- Al6OsRu2 (space group C222): HSE06 hybrid DFT formation energy -0.81 eV per atom
- SrAu2Ge2 (space group I4/mmm): r2SCAN meta-GGA bulk modulus 78 GPa
- PbSbTe (space group P3m1): r2SCAN+rVV10 volume 33.3 Å³ per atom
- Pd2Te3 (space group P6_3/mmc): rev-vdW-DF2 formation energy -0.33 eV per atom
- chalcopyrite ZnGeSb2: HSE06+D3 volume 27.3 Å³ per atom
- Al4BeS7 (space group C2): r2SCAN meta-GGA shear modulus 33 GPa, Young's modulus 82 GPa
- ZnCaO2 (space group Cmc2_1): r2SCAN meta-GGA density 4.67 g/cm³, cohesive energy 4.67 eV/atom
- CdMnO3 (space group Pnma): r2SCAN+U (remark: the magnetic order is undecided) net magnetic moment 0.60 μB per atom